At the r2SCAN+D4 level, HgTaVO6 (space group Cm) shows a lowest optical phonon frequency of 29 cm^-1, a highest Γ-point phonon frequency including LO–TO splitting of 973 cm^-1, a summed width of the hyperbolic frequency windows of 663 cm^-1 and a wavenumber of the lowest infrared-active vibration of 29 cm^-1.

At the vdW-DF3-opt2 level, Ir3O6(O2) (space group P2/m) shows a formation energy from the elements of -0.7 eV per atom.

At the DFT-r2SCAN level, La2Ni2I (space group P-1) shows a formation energy ΔE_cp relative to the most competing phases of -67 meV per atom and a DOS at E_F of 0.61 per eV per atom.

At the r2SCAN+rVV10 level, Zn(NO3)2 (space group R3) shows a computed smallest direct gap of 3.98 eV.

At the DFT-r2SCAN level, KGa3Ge (space group I4mm) shows a 300 K resistivity of 8-nm-wide square nanowires calculated with the r²SCAN functional of 72.8 μΩ-cm.

At the r2SCAN+D4 level, ScO(OH)·H2O (space group P21) shows an atomic volume of 9 Å^3/atom.

At the DFT-r2SCAN level, RbOH (space group P4/nmm) shows an atomic volume of 16 Å^3/atom.

At the DFT-HSE06 level, KAgBeF4 (space group I-4) shows a computed smallest direct gap of 5.10 eV.

According to DFT-HSE06, GaTeCl (space group Cmc21) has a computed electronic band gap of 3.1 eV.

According to r2SCAN+rVV10, Ca3Ru(CN)4 (space group P-1) has a formation energy from the elements of -0.6 eV per atom.

When ZrBr3 (P63/mcm) is measured, the density is 4.52 g/cm³ (hexagonal). At the r2SCAN+rVV10 level, ZrBr3 (space group P63/mcm) shows a ρ_calc of 4.49 g/cm³ and a formation energy ΔE_cp relative to the most competing phases of -30 meV per atom.

At the DFT-r2SCAN level, FeCoAlSi (space group F-43m) shows a net magnetization of 0.0 μB/atom.